Computed values

According to DD-PBE0 on HSE06 geometries, the (V_Mg–Ti_Mg) defect complex in rocksalt MgO (charge +2, spin 1, about C2v symmetry, nucleus: Mg with 6 O at 2.00 to 2.24 Å, 2.24 Å from the atom with the most spin, mean of 2 alike) (remark: HSE06, which gave the structure, may spread the hole too far; the isotropic part lacks core polarization) has an isotropic HFCC of magnesium-25 of 2.69 MHz and an axial component b of the ²⁵Mg hyperfine tensor (A∥ = A_iso + 2b) of -0.44 MHz.

At the DD-PBE0 on HSE06 geometries level, Mg on B's site next to Si on B's site in BN (space group F-43m) (charge +1, spin 1/2, about Cs symmetry, nucleus: Mg with 4 N at 1.82 to 1.85 Å, part of the defect, 1.84 Å from the atom with the most spin) (remark: the isotropic part lacks core polarization) shows an isotropic HFCC of magnesium-25 of 4.36 MHz and an axial component b of the ²⁵Mg hyperfine tensor (A∥ = A_iso + 2b) of -4.02 MHz.

According to PBEsol on HSE06 geometries, vanadium substituting for silicon neighboring magnesium substituting for silicon in 4H-SiC (space group P6_3mc, no. 186) (4H polytype, charge +1, spin 1, on the hexagonal site of Si and the quasi-cubic site of Si, about Cs symmetry, nucleus: Mg with 4 C at 2.09 to 2.16 Å, part of the defect, 2.12 Å from the atom with the most spin) (remark: the isotropic part lacks core polarization) has an isotropic HFCC of magnesium-25 of 2.95 MHz and an axial component b of the ²⁵Mg hyperfine tensor (A∥ = A_iso + 2b) of 1.23 MHz.

According to HSE, Mg on C's site next to O on C's site in C (space group Fd-3m) (charge -1, spin 1/2, about Cs symmetry, nucleus: Mg with 1 O at 1.75 Å and 10 C at 1.84 to 2.56 Å, part of the defect, 2.55 Å from the atom with the most spin) (remark: the isotropic part lacks core polarization) has an isotropic HFCC of magnesium-25 of 1.48 MHz and an axial component b of the ²⁵Mg hyperfine tensor (A∥ = A_iso + 2b) of -0.38 MHz.

At the DD-PBE0 on HSE06 geometries level, the (Mg_Ga–Mg_Ga) defect complex in beta-Ga2O3 (space group C2/m, no. 12) (charge 0, spin 1, on the Ga site with 4 O at a mean 1.84 Å and the Ga site with 6 O at a mean 2.00 Å, about C1 symmetry, nucleus: Mg with 6 O at 2.01 to 2.13 Å, part of the defect, 2.08 Å from the atom with the most spin) (remark: the isotropic part lacks core polarization) shows an isotropic HFCC of magnesium-25 of 1.09 MHz and an axial component b of the ²⁵Mg hyperfine tensor (A∥ = A_iso + 2b) of -0.14 MHz.

At the r²SCAN on HSE06 geometries level, Mg on Hf's site next to interstitial Cu in monoclinic HfO2 (space group P21/c) (charge 0, spin 1/2, about C1 symmetry, nucleus: Mg with 6 O at 2.01 to 2.33 Å and 1 Cu at 2.46 Å, part of the defect, 2.46 Å from the atom with the most spin) (remark: the isotropic part lacks core polarization) shows an isotropic HFCC of magnesium-25 of 0.86 MHz and an axial component b of the ²⁵Mg hyperfine tensor (A∥ = A_iso + 2b) of -0.16 MHz.

According to HSE, the (Li_i–Mg_Si) defect complex in alpha-quartz SiO2 (space group P3_221, no. 154) (charge 0, spin 1/2, about C1 symmetry, nucleus: Mg with 4 O at 1.83 to 1.99 Å and 1 Li at 2.60 Å, part of the defect, 1.99 Å from the atom with the most spin) (remark: the isotropic part lacks core polarization) has an isotropic HFCC of magnesium-25 of 2.65 MHz and an axial component b of the ²⁵Mg hyperfine tensor (A∥ = A_iso + 2b) of -0.29 MHz.